* monoclinic GaInO<sub>4</sub>Zn [P2/m], Si<sub>Ga</sub>-V<sub>Ga</sub>, Ga and Zn ordered in rows, charge -1, spin 1/2, about C1 symmetry, nucleus: O with 3 In at 2.09 to 2.11 Å, 3.17 Å from the atom with the most spin: DD-PBE0 on HSE06 geometries (remark: this charge is never the stable one) Fermi contact hyperfine coupling a<sub>iso</sub> of ¹⁷O -5.01 MHz, ¹⁷O anisotropic HFCC A<sub>aniso</sub> (A∥ = A<sub>iso</sub> + 2A_aniso) -4.06 MHz, C<sub>Q</sub>(¹⁷O) 3.21 MHz, local spin population from Voronoi analysis 0.022 electrons
* theta-Al<sub>2</sub>O<sub>3</sub>, V<sub>Al</sub>, charge -2, spin 1/2, on the Al site with 4 O at a mean 1.77 Å, about Cs symmetry, nucleus: O with 2 Al at 1.89 to 1.90 Å, with the most spin: PBEsol on HSE06 geometries Fermi contact hyperfine coupling a<sub>iso</sub> of ¹⁷O -28.7 MHz, ¹⁷O anisotropic HFCC A<sub>aniso</sub> (A∥ = A<sub>iso</sub> + 2A_aniso) -106 MHz, C<sub>Q</sub>(¹⁷O) -11.7 MHz, local spin population from Voronoi analysis 0.719 electrons
* wurtzite OZn [P6<sub>3</sub>mc], V<sub>O</sub>-V<sub>Zn</sub>, charge +2, spin 1, about Cs symmetry, nucleus: O with 3 Zn at 2.00 to 2.01 Å, with the most spin, mean of 2 alike: hybrid DFT (HSE06) Fermi contact hyperfine coupling a<sub>iso</sub> of ¹⁷O -26.6 MHz, ¹⁷O anisotropic HFCC A<sub>aniso</sub> (A∥ = A<sub>iso</sub> + 2A_aniso) -62.0 MHz, C<sub>Q</sub>(¹⁷O) -13.2 MHz, quadrupolar asymmetry parameter η<sub>Q</sub> 0.01, local spin population from Voronoi analysis 0.849 electrons, s contribution to the site's PAW-sphere spin magnetisation 0.013 electrons
* orthorhombic HfO<sub>2</sub> [Pca2<sub>1</sub>], V<sub>Hf</sub>-V<sub>O</sub>, charge -1, spin 1/2, on the O site with 3 Hf at a mean 2.10 Å, about C1 symmetry, nucleus: O with 3 Hf at 2.03 to 2.14 Å, 2.72 Å from the atom with the most spin: hybrid DFT (HSE06) (remark: this charge is never the stable one; the electron may be partly the host's own) Fermi contact hyperfine coupling a<sub>iso</sub> of ¹⁷O -3.82 MHz, ¹⁷O anisotropic HFCC A<sub>aniso</sub> (A∥ = A<sub>iso</sub> + 2A_aniso) -2.89 MHz, C<sub>Q</sub>(¹⁷O) 2.27 MHz, quadrupolar asymmetry parameter η<sub>Q</sub> 0.41, local spin population from Voronoi analysis 0.014 electrons, s contribution to the site's PAW-sphere spin magnetisation 0.001 electrons
* bixbyite In<sub>2</sub>O<sub>3</sub> [Ia-3], Co<sub>In</sub>, charge +1, spin 1/2, on the In site with 6 O at a mean 2.18 Å, about S6 symmetry, nucleus: O with 4 In at 2.12 to 2.24 Å, 4.06 Å from the atom with the most spin, mean of 6 alike: PBEsol on HSE06 geometries Fermi contact hyperfine coupling a<sub>iso</sub> of ¹⁷O -1.10 MHz, ¹⁷O anisotropic HFCC A<sub>aniso</sub> (A∥ = A<sub>iso</sub> + 2A_aniso) -1.76 MHz, C<sub>Q</sub>(¹⁷O) -1.44 MHz, local spin population from Voronoi analysis 0.010 electrons
* alpha-quartz SiO2 [P3221], As on Si's site next to F on O's site, charge +1, spin 1/2, about C1 symmetry, nucleus: O with 2 Si at 1.61 to 1.63 Å, 3.13 Å from the atom with the most spin: DD-PBE0 on HSE06 geometries (remark: this charge is never the stable one) Fermi contact hyperfine coupling a<sub>iso</sub> of ¹⁷O -4.60 MHz, ¹⁷O anisotropic HFCC A<sub>aniso</sub> (A∥ = A<sub>iso</sub> + 2A_aniso) -1.54 MHz, C<sub>Q</sub>(¹⁷O) -5.29 MHz, local spin population from Voronoi analysis 0.012 electrons
* B1 MgO, V<sub>Mg</sub>-H<sub>i</sub>, charge 0, spin 1/2, about C4v symmetry, nucleus: O with 5 Mg at 2.02 to 2.06 Å, 3.05 Å from the atom with the most spin, mean of 4 alike: r2SCAN on HSE06 geometries (remark: HSE06, which gave the structure, may spread the hole too far; in a test radical the isotropic part was over 25% off the all-electron value) Fermi contact hyperfine coupling a<sub>iso</sub> of ¹⁷O -4.61 MHz, ¹⁷O anisotropic HFCC A<sub>aniso</sub> (A∥ = A<sub>iso</sub> + 2A_aniso) -7.02 MHz
* tetragonal O<sub>3</sub>SrTi [I4/mcm], V<sub>O</sub>-V<sub>Ti</sub>, charge -1, spin 1/2, on the O site with 4 Sr and 2 Ti at a mean 2.49 Å, about C1 symmetry, nucleus: O with 1 Ti at 2.00 Å and 4 Sr at 2.49 to 3.06 Å, with the most spin: r2SCAN on HSE06 geometries (remark: this charge is never the stable one; some of the distortion may be the host's own; in a test radical the isotropic part was over 25% off the all-electron value) Fermi contact hyperfine coupling a<sub>iso</sub> of ¹⁷O -79.7 MHz, ¹⁷O anisotropic HFCC A<sub>aniso</sub> (A∥ = A<sub>iso</sub> + 2A_aniso) -107 MHz
* zircon-type HfO<sub>4</sub>Si, V<sub>O</sub>-V<sub>O</sub>, charge -3, spin 1/2, about C1 symmetry, nucleus: O with 1 Si at 1.63 Å and 2 Hf at 2.11 to 2.19 Å, 2.19 Å from the atom with the most spin: hybrid DFT (HSE06) Fermi contact hyperfine coupling a<sub>iso</sub> of ¹⁷O -4.67 MHz, ¹⁷O anisotropic HFCC A<sub>aniso</sub> (A∥ = A<sub>iso</sub> + 2A_aniso) -1.96 MHz, C<sub>Q</sub>(¹⁷O) -3.81 MHz, quadrupolar asymmetry parameter η<sub>Q</sub> 0.34, local spin population from Voronoi analysis 0.050 electrons
* sinoite (N<sub>2</sub>OSi<sub>2</sub>), C<sub>N</sub>-C<sub>N</sub>, charge +1, spin 1/2, about C1 symmetry, nucleus: O with 2 Si at 1.59 to 1.63 Å, 2.77 Å from the atom with the most spin: DD-PBE0 on HSE06 geometries (remark: this charge is never the stable one) Fermi contact hyperfine coupling a<sub>iso</sub> of ¹⁷O -27.3 MHz, ¹⁷O anisotropic HFCC A<sub>aniso</sub> (A∥ = A<sub>iso</sub> + 2A_aniso) -3.70 MHz, C<sub>Q</sub>(¹⁷O) -4.92 MHz, local spin population from Voronoi analysis 0.026 electrons
* beta-Ga<sub>2</sub>O<sub>3</sub> [C2/m], N<sub>O</sub>, charge +2, spin 1/2, on the O site with 3 Ga at a mean 1.91 Å, about C1 symmetry, nucleus: O with 1 N at 1.35 Å and 1 Ga at 1.96 Å, 1.35 Å from the atom with the most spin: hybrid DFT (HSE06) Fermi contact hyperfine coupling a<sub>iso</sub> of ¹⁷O -28.9 MHz, ¹⁷O anisotropic HFCC A<sub>aniso</sub> (A∥ = A<sub>iso</sub> + 2A_aniso) -43.6 MHz, C<sub>Q</sub>(¹⁷O) -11.2 MHz, quadrupolar asymmetry parameter η<sub>Q</sub> 0.19, local spin population from Voronoi analysis 0.239 electrons, s contribution to the site's PAW-sphere spin magnetisation 0.005 electrons
* A-La<sub>2</sub>O<sub>3</sub>, V<sub>O</sub>, charge -2, spin 1, on the O site with 4 La at a mean 2.39 Å, about C3v symmetry, nucleus: O with 4 La at 2.35 to 2.48 Å, 7.78 Å from the atom with the most spin: r2SCAN on HSE06 geometries (remark: in a test radical the isotropic part was over 25% off the all-electron value) Fermi contact hyperfine coupling a<sub>iso</sub> of ¹⁷O 2.42 MHz, ¹⁷O anisotropic HFCC A<sub>aniso</sub> (A∥ = A<sub>iso</sub> + 2A_aniso) 0.17 MHz
* monoclinic ZrO2 [P21/c], As on O's site, charge +2, spin 1/2, on the O site with 3 Zr at a mean 2.09 Å, about C1 symmetry, nucleus: O with 3 Zr at 2.04 to 2.15 Å, 2.67 Å from the atom with the most spin: PBEsol on HSE06 geometries (remark: this charge is never the stable one) Fermi contact hyperfine coupling a<sub>iso</sub> of ¹⁷O -11.5 MHz, ¹⁷O anisotropic HFCC A<sub>aniso</sub> (A∥ = A<sub>iso</sub> + 2A_aniso) -6.07 MHz, C<sub>Q</sub>(¹⁷O) -0.72 MHz, local spin population from Voronoi analysis 0.042 electrons
* rutile O<sub>2</sub>Ti, V<sub>Ti</sub>, charge -1, spin 1/2, about C1 symmetry, nucleus: O with 1 O at 1.30 Å and 2 Ti at 2.14 to 2.37 Å, 1.3 Å from the atom with the most spin: r2SCAN on HSE06 geometries (remark: this charge is never the stable one; the state is in doubt; in a test radical the isotropic part was over 25% off the all-electron value) Fermi contact hyperfine coupling a<sub>iso</sub> of ¹⁷O -54.7 MHz, ¹⁷O anisotropic HFCC A<sub>aniso</sub> (A∥ = A<sub>iso</sub> + 2A_aniso) -67.8 MHz
* monoclinic ordered Hf<sub>0.5</sub>Zr<sub>0.5</sub>O<sub>2</sub> [Pc], Al<sub>Hf</sub>-V<sub>O</sub>, polar orthorhombic phase, Hf and Zr in alternate (001) planes, charge 0, spin 1/2, on the O site with 2 Hf and 2 Zr at a mean 2.19 Å, about C1 symmetry, nucleus: O with 2 Zr at 2.04 to 2.12 Å and 1 Hf at 2.14 Å, 5.13 Å from the atom with the most spin: DD-PBE0 on HSE06 geometries Fermi contact hyperfine coupling a<sub>iso</sub> of ¹⁷O -9.35 MHz, ¹⁷O anisotropic HFCC A<sub>aniso</sub> (A∥ = A<sub>iso</sub> + 2A_aniso) -1.76 MHz, C<sub>Q</sub>(¹⁷O) 1.90 MHz, local spin population from Voronoi analysis 0.012 electrons
* tetragonal rutile O<sub>2</sub>Sn, N<sub>O</sub>-V<sub>O</sub>, charge +2, spin 1/2, about C2v symmetry, nucleus: O with 3 Sn at 2.04 to 2.07 Å, 3.45 Å from the atom with the most spin, mean of 2 alike: PBEsol on HSE06 geometries Fermi contact hyperfine coupling a<sub>iso</sub> of ¹⁷O 0.65 MHz, ¹⁷O anisotropic HFCC A<sub>aniso</sub> (A∥ = A<sub>iso</sub> + 2A_aniso) -0.59 MHz, C<sub>Q</sub>(¹⁷O) 6.44 MHz, local spin population from Voronoi analysis 0.002 electrons
* zinc-blende InP [F-43m], O on P's site, charge 0, spin 1/2, about Td symmetry, nucleus: O with 4 In at 2.30 to 2.32 Å, part of the defect and with the most spin: DD-PBE0 on HSE06 geometries Fermi contact hyperfine coupling a<sub>iso</sub> of ¹⁷O -320 MHz, ¹⁷O anisotropic HFCC A<sub>aniso</sub> (A∥ = A<sub>iso</sub> + 2A_aniso) 0.00 MHz, C<sub>Q</sub>(¹⁷O) 0.00 MHz, local spin population from Voronoi analysis 0.093 electrons
* diamond (C), O<sub>C</sub>, charge +1, spin 1/2, about C3v symmetry, nucleus: O with 3 C at 1.53 Å, part of the defect, 2.11 Å from the atom with the most spin: DD-PBE0 on HSE06 geometries Fermi contact hyperfine coupling a<sub>iso</sub> of ¹⁷O -201 MHz, ¹⁷O anisotropic HFCC A<sub>aniso</sub> (A∥ = A<sub>iso</sub> + 2A_aniso) -10.8 MHz, C<sub>Q</sub>(¹⁷O) 12.9 MHz, local spin population from Voronoi analysis 0.085 electrons